Ca2ScO3 [Immm] by r²SCAN → bulk modulus 138 GPa
Y4ScPt3 intermetallic [I4/mcm, No. 140] by r²SCAN → bulk modulus 89 GPa
CuMg2AlTe4 (copper magnesium aluminum telluride) [I-4, No. 82] by r²SCAN → bulk modulus 45 GPa
Ta2WC2 (tantalum tungsten carbide) [Immm, No. 71] by r²SCAN → bulk modulus 298 GPa
MnRuIrSi [F-43m] by r²SCAN → bulk modulus 261 GPa
La6Ce3N10 [C2/m] by GGA-PBEsol → bulk modulus 117 GPa
Ni6Pd5Ge6 (nickel palladium germanide) [Cmm2, No. 35] by r²SCAN → bulk modulus 157 GPa
Mn2O3 (dimanganese trioxide) [Pbcn, No. 60] by r²SCAN → bulk modulus 189 GPa; vs experimental value: Mn2O3 (phase not stated): bulk modulus 169.1 GPa